First-principles data

Within r2SCAN meta-GGA, cerium cobalt silicide (CeCo2Si2) in No. 139 is found to have a net magnetic moment μ of 0.1 μB/atom.

Zr<sub>2</sub>Fe<sub>3</sub>Ni in P1 was studied in r2SCAN meta-GGA (remark: the magnetic order is undecided), where its net magnetic moment μ equals 0.9 μB/atom.

BeSiAs<sub>2</sub> in Pmc2<sub>1</sub> was studied in r2SCAN+rVV10, where its net magnetic moment μ equals 0.0 μB/atom.

Li<sub>6</sub>Ca<sub>3</sub>MgP<sub>2</sub>N<sub>8</sub> in Pm was studied in r2SCAN meta-GGA, where its net magnetic moment μ equals 0.0 μB/atom.

Li2Ga in P6/mmm was studied in r2SCAN meta-GGA, where its net magnetic moment μ equals 0.0 μB/atom.

K in Im-3m was studied in r2SCAN+rVV10, where its net magnetic moment μ equals 0.0 μB/atom.

Within DFT (PBEsol), Ag<sub>2</sub>AuSn in Pmmn is found to have a net magnetic moment μ of 0.0 μB/atom.

Within r2SCAN+rVV10, Na<sub>6</sub>Ca(SO<sub>4</sub>)<sub>4</sub> in P-1 is found to have a net magnetic moment μ of 0.0 μB/atom.

Within r2SCAN meta-GGA, KHfO(AsO<sub>4</sub>) in Pna2<sub>1</sub> is found to have a net magnetic moment μ of 0.0 μB/atom.

SnGe<sub>15</sub>Si<sub>8</sub> in P-42m was studied in r2SCAN meta-GGA, where its net magnetic moment μ equals 0.0 μB/atom.

Within r2SCAN+rVV10, CuNi<sub>3</sub>Te<sub>8</sub> in P-3m1 is found to have a net magnetic moment μ of 0.0 μB/atom.

Within HSE06 hybrid DFT, CsSH in Pnna is found to have a net magnetic moment μ of 0.0 μB/atom.

tetragonal B<sub>15</sub>Cu<sub>16</sub>S<sub>32</sub>Tc in P-4, tetragonal was studied in HSEsol, where its net magnetic moment μ equals 0.0 μB/atom.

(HBr)(HI) in Pmn2<sub>1</sub> was studied in r2SCAN+rVV10, where its net magnetic moment μ equals 0.0 μB/atom.

Zr<sub>7</sub>ReN<sub>8</sub> in Fm-3m was studied in DFT (PBEsol), where its net magnetic moment μ equals 0.0 μB/atom.

BaTiW<sub>29</sub>Al<sub>4</sub>Ge<sub>2</sub>B<sub>32</sub> in P2/m was studied in r2SCAN meta-GGA, where its net magnetic moment μ equals 0.0 μB/atom.

Within r2SCAN meta-GGA, TaCo<sub>2</sub>Zn in Fm-3m is found to have a net magnetic moment μ of 0.0 μB/atom.

Within r2SCAN+rVV10, Mg3ZnIn8S16 in P-4m2 is found to have a net magnetic moment μ of 0.0 μB/atom.

Within r2SCAN+rVV10, LuTaOs<sub>2</sub> in Fm-3m is found to have a net magnetic moment μ of 0.0 μB/atom.

Tl2WO6 in P42/mnm was studied in r2SCAN meta-GGA, where its net magnetic moment μ equals 0.0 μB/atom.

Ba<sub>6</sub>Sr<sub>4</sub>V<sub>6</sub>O<sub>25</sub> in P1 was studied in r2SCAN meta-GGA, where its net magnetic moment μ equals 0.0 μB/atom.

ordered Cs<sub>1.5</sub>K<sub>0.5</sub>TeO<sub>3</sub> in P-3m1 was studied in r2SCAN+rVV10, where its net magnetic moment μ equals 0.0 μB/atom.

AuAs2 in Pbcn was studied in r2SCAN meta-GGA, where its net magnetic moment μ equals 0.0 μB/atom.

Ta6Au2C3 in P-3m1 was studied in r2SCAN meta-GGA, where its net magnetic moment μ equals 0.0 μB/atom.

Within r2SCAN+rVV10, Sn<sub>2</sub>Ge<sub>2</sub>ClF<sub>7</sub> in C2 is found to have a net magnetic moment μ of 0.0 μB/atom.

K<sub>6</sub>Tl<sub>3</sub>Hg<sub>10</sub>VS<sub>20</sub> in C2 was studied in r2SCAN meta-GGA, where its net magnetic moment μ equals 0.0 μB/atom.

Mo2RuB2 in P4/mbm was studied in r2SCAN meta-GGA, where its net magnetic moment μ equals 0.3 μB/atom.

ordered SrSn<sub>2</sub>TeSe<sub>1.5</sub>S<sub>0.5</sub> in P3m1 was studied in r2SCAN+rVV10, where its net magnetic moment μ equals 0.0 μB/atom.

Within r2SCAN+rVV10, Cs<sub>2</sub>AgNbTe<sub>4</sub> in Fddd is found to have a net magnetic moment μ of 0.0 μB/atom.

Within r2SCAN meta-GGA, LaZn<sub>3</sub>Al<sub>2</sub> in Cmmm is found to have a net magnetic moment μ of 0.0 μB/atom.

BaSrZrNbO6 in P-3 was studied in r2SCAN meta-GGA, where its net magnetic moment μ equals 0.0 μB/atom.

BPH in Cm was studied in HSEsol, where its net magnetic moment μ equals 0.0 μB/atom.